Compound	Symmetry	System	Method	Result	experiment
Nb8AsP7	Cmm2	at 6 GPa	PBEsol	softest optical mode frequency at q = 0 (negative if unstable) 93.29 cm-1	-
chalcopyrite copper aluminium diselenide	-	ε_biax = +2% in the (100) plane, all other strains zero	ωB97X	theoretical min. direct gap 6.568 eV	unstrained CuAlSe2 (chalcopyrite, I-42d): band gap = 2.65 eV (110 K)
Cd5Mg3C4	P-43m	-	HSE06	ΔHf 0.77 eV atom⁻¹	-
CuLu2La	P4mm	-	LDA	cell volume per atom 24.0 Å3/atom	-
BrCl	Cmcm	+1% biaxial strain in the (100) plane, other dimensions held	PBE0	theoretical min. direct gap 4.005 eV	-
GaCs4Br5	I4	-	PBEsol	bulk modulus B0 12 GPa	-
In2Al4P5Bi	P3m1	-	PET-OMAD-S (machine-learned potential)	bulk modulus B0 68 GPa	-
Zn2MgSSe2	I-4m2	-	PBEsol	hole eff. mass (directional harmonic avg.) 0.348 m0; Voigt–Reuss–Hill shear modulus 23.35 GPa; Young's modulus E in the Hill approximation 62.31 GPa; elastic modulus C11 103.1 GPa; elastic modulus C12 30.86 GPa	-